| Formula | Case | Method | Remark | Work function [eV] |
|---|---|---|---|---|
| PbTl$_{2}$GeTe$_{2}$ | nanosheet, two layers, turned 180°, Te over Te | PBE+D3(BJ) | doubtful | 4.99 |